Crystal  Space group  Case  Method  Result
PrCuAl3(100) surface  I4mm  4.2 Å film  DFT-PBEsol  surface energy γ 1.4 J/m^2
Mo3Ru6Co  P3m1  Cr dopant on a Mo site (site 1 of 3), 11.1% Cr  DFT-PBEsol  mean density of states in a window of roughly ±0.4 eV centred on EF 1.016 states/eV per atom; near-EF spin polarization -2.06 %; total spin magnetic moment of the cell 4.208 Bohr magnetons; largest on-site spin moment 1.327 Bohr magnetons
Pb3Se2Te(100) surface  Immm  4.5 Å film  LAK  valence band maximum below the vacuum level 4.7 eV
ordered Hf0.2Zr0.8N  C2/m  -  DFT-PBE  mean density of states in a window of roughly ±0.4 eV centred on EF 0.321 states/eV per atom